Simulation summary

compound  symmetry  case  theory  remark  isotropic ¹⁷O hyperfine coupling a [MHz]  axial ¹⁷O hyperfine coupling b (A∥ = a + 2b) [MHz]
o-HfO2  Pca21, orthorhombic  Ta-for-Hf substitution, charge -2, spin 1/2, about C1 symmetry, nucleus: O with 3 Hf at 2.05 to 2.49 Å and 1 Ta at 2.10 Å, 2.1 Å from the atom with the most spin  r2SCAN on HSE06 geometries  this charge is never the stable one; the electron may be partly the host's own; in a test radical the isotropic part was over 25% off the all-electron value  -4.42  -4.64